Calculated properties

Cs2Mn3Se4 (Ibam, #72), neutral Mn(i), 36-atom cell
functional: optB86b-vdW
remark: not the ground state
M_tot per cell: 63 Bohr magnetons
maximum local spin moment: 4.267 Bohr magnetons

Mg2CrCo3S8 (R-3m, #166), neutral S(Mg), 28-atom cell
functional: PBEsol+SOC
remark: not the ground state; doubtful: the moment doesn't fit the electron count, so bands are partly filled on this k-mesh
M_tot per cell: 6.13 Bohr magnetons
maximum local spin moment: 2.759 Bohr magnetons
maximum absolute local orbital moment: 0.022 Bohr magnetons

Ba3Sn2O7 (I4/mmm, #139), Cr(Sn), 1 in 4
functional: DFT (PBEsol)
M_tot per cell: 2 Bohr magnetons
maximum local spin moment: 1.692 Bohr magnetons

MgLa3AlS7 (P6_3, #173), As(S) (site 3 of 3), 1 in 14
functional: r2SCAN meta-GGA
M_tot per cell: 1 Bohr magnetons
maximum local spin moment: 0.386 Bohr magnetons

Mg3BN3 (P4/mmm), Pt substituting for B, 1 in 8
functional: v2-sregTM
remark: doubtful: the moment doesn't fit the electron count, so bands are partly filled on this k-mesh
M_tot per cell: 1.669 Bohr magnetons
maximum local spin moment: 0.647 Bohr magnetons

Ni3ZnO7 (R-3, #148), N(O) (next to 3 Ni), 1 in 28
functional: r²SCAN+rVV10
M_tot per cell: 1 Bohr magnetons
maximum local spin moment: 0.545 Bohr magnetons

Mg2Zn2S3Se (Pm, #6), P(S) (site 1 of 3), 1 in 12
functional: r²SCAN+rVV10
M_tot per cell: 1 Bohr magnetons
maximum local spin moment: 0.370 Bohr magnetons

CoCl3, neutral Cl vacancy in a sheet, 32-atom cell
functional: r2SCAN meta-GGA
M_tot per cell: 17 Bohr magnetons
maximum local spin moment: 2.853 Bohr magnetons

Sn2GeSi3N8 (R3m, #160), neutral V(Sn) (4-fold site), 28-atom cell
functional: DFT (PBEsol)
M_tot per cell: 2.047 Bohr magnetons
maximum local spin moment: 0.538 Bohr magnetons

AcOBr (P4/nmm, #129), Se(Br), 12.5% Se
functional: r2SCAN meta-GGA
M_tot per cell: 1 Bohr magnetons
maximum local spin moment: 0.651 Bohr magnetons

Ca2MoN3 (P-1, #2), C(N) (site 2 of 3), 1 in 18
functional: r²SCAN+rVV10
M_tot per cell: 1 Bohr magnetons
maximum local spin moment: 0.178 Bohr magnetons

InGa3P2As2 (Amm2, #38), Sn(As), 1 in 8
functional: r²SCAN+D3(BJ)
remark: doubtful
M_tot per cell: 0.222 Bohr magnetons
maximum local spin moment: 0.032 Bohr magnetons

langasite-type Ba3Ga3Si2TaO14, Ge(Ga), 1 in 6
functional: DFT-LDA
M_tot per cell: 0.999 Bohr magnetons
maximum local spin moment: 0.329 Bohr magnetons

W5Mo7 (C2/m, #12), Mn(W) (next to 6 Mo and 2 W), 1 in 15
functional: HSE06 hybrid DFT
remark: doubtful
M_tot per cell: 3.361 Bohr magnetons

pyrochlore In2Si2O7, Hg(In), 1 in 8
functional: PBEsol+D3(BJ)
M_tot per cell: 0.994 Bohr magnetons
maximum local spin moment: 0.114 Bohr magnetons

CaCoAsO4F (C2/c, #15), neutral V(Ca), 32-atom cell
functional: r²SCAN+rVV10
remark: doubtful: the cell isn't fully relaxed
M_tot per cell: 14 Bohr magnetons
maximum local spin moment: 2.909 Bohr magnetons

KZnSb (P-6m2, #187), Li(Zn), 1 in 8
functional: r2SCAN meta-GGA
remark: doubtful: the moment doesn't fit the electron count, so bands are partly filled on this k-mesh
M_tot per cell: 0.515 Bohr magnetons
maximum local spin moment: 0.040 Bohr magnetons

TlFeS2 (C2/m, #12), neutral V(Fe), 32-atom cell
functional: HSE06 hybrid DFT
M_tot per cell: 20 Bohr magnetons
maximum local spin moment: 3.188 Bohr magnetons

LaCuO3 (P2_1/c, #14), neutral V(Cu), 40-atom cell
functional: PBEsol+D3
M_tot per cell: 3 Bohr magnetons
maximum local spin moment: 0.730 Bohr magnetons

cubic BaZrO3 (Pm-3m, #221), Na(Zr), 1 in 8
functional: TM
remark: doubtful: the moment doesn't fit the electron count, so bands are partly filled on this k-mesh
M_tot per cell: 2.728 Bohr magnetons
maximum local spin moment: 0.311 Bohr magnetons

ZrS (P4/nmm, #129), Fe(Zr), 1 in 16
functional: SCAN+rVV10
remark: doubtful
M_tot per cell: 2.499 Bohr magnetons

PbSe2 (I4/mcm, #140), Mn(Pb), 1 in 8
functional: r2SCAN meta-GGA
M_tot per cell: 5.001 Bohr magnetons
maximum local spin moment: 4.465 Bohr magnetons

Ba2CrNbO6 (Fm-3m, #225), Sc(Cr), 1 in 4
functional: PBEsol+SOC
remark: not the ground state
M_tot per cell: 8.998 Bohr magnetons
maximum local spin moment: 2.663 Bohr magnetons
maximum absolute local orbital moment: 0.040 Bohr magnetons

CsIO3 (Pmn2_1, #31), N(O) (5-fold site), 1 in 18
functional: DFT (PBEsol)
remark: doubtful: it relaxed to a cell whose proportions differ from the given one's by over 8%
M_tot per cell: 1 Bohr magnetons
maximum local spin moment: 0.647 Bohr magnetons